CaZn<sub>2</sub>Sb<sub>2</sub> [P-3m1, No. 164], (11-20) surface plane, 6.6 Å thin film
functional: PET-OMat-S (machine-learned potential)
surface energy: 0.43 J/m²

MnP-type PdGe [Pnma, No. 62], (001) surface plane, 9.5 Å thin film
functional: PBE
surface energy: 1.19 J/m²

ordered Hf<sub>0.5</sub>Zr<sub>0.5</sub>Ge [Pmmn, No. 59], (100) surface plane, 6.0 Å thin film
functional: PBE
surface energy: 1.60 J/m²

PtPd<sub>3</sub>Ni<sub>2</sub>Si<sub>3</sub> [Amm2, No. 38], (010) surface plane, 10.6 Å thin film
functional: SevenNet-l3i5 (machine-learned potential)
surface energy: 1.55 J/m²

KAg<sub>2</sub>SbTe<sub>4</sub> [I-42m, No. 121], (100) surface plane, 11.0 Å thin film
functional: SevenNet-l3i5 (machine-learned potential)
surface energy: 0.08 J/m²

TiN, (001) surface plane, 6.3 Å thin film
functional: LDA
surface energy: 1.68 J/m²

Sc<sub>2</sub>InN<sub>3</sub> [Immm, No. 71], (001) surface plane, 19.2 Å thin film
functional: WC
remark: doubtful: it includes the strain energy of another functional's geometry
surface energy: 2.87 J/m²

Ta<sub>4</sub>RuNi [I422, No. 97], (100) surface plane, 6.3 Å thin film
functional: MACE-MPA-0 (machine-learned potential)
surface energy: 2.46 J/m²

GaInAsSb [P3m1, No. 156], (11-20) surface plane, 4.4 Å thin film
functional: PBEsol
remark: doubtful: it includes the strain energy of another functional's geometry
surface energy: 0.45 J/m²

Si2N2O [Cmc21], (110) surface, 14.1 Å film
functional: r2SCAN
surface energy: 2.03 J/m²

rock-salt NbC, (001) surface plane, 6.7 Å thin film
functional: PBE
surface energy: 1.43 J/m²
experiment: NbC (Fm-3m): mean surface energy 2.35 J/m²

ZrS<sub>2</sub> [P2<sub>1</sub>/c, No. 14], (001) surface plane, 12.4 Å thin film
functional: r2SCAN
remark: doubtful: it includes the strain energy of another functional's geometry
surface energy: 0.93 J/m²

Th<sub>2</sub>Al [I4/mcm, No. 140], (101) surface plane, 13.5 Å thin film
functional: PBEsol
surface energy: 1.41 J/m²

OsRuAs<sub>4</sub> [P2/m, No. 10], (110) surface plane, 5.3 Å thin film
functional: PBEsol
remark: doubtful: it includes the strain energy of another functional's geometry
surface energy: 0.95 J/m²

Al<sub>3</sub>N<sub>2</sub>As [Imm2, No. 44], (100) surface plane, 9.9 Å thin film
functional: MACE-MPA-0 (machine-learned potential)
surface energy: 1.08 J/m²

beta-Si3N4 [P63/m], (0001) surface, 5.8 Å film
functional: LDA
remark: doubtful: it includes the strain energy of another functional's geometry
surface energy: 3.13 J/m²
experiment: Si3N4 (phase not stated): mean surface energy 1.8 J/m² (clean powder surface)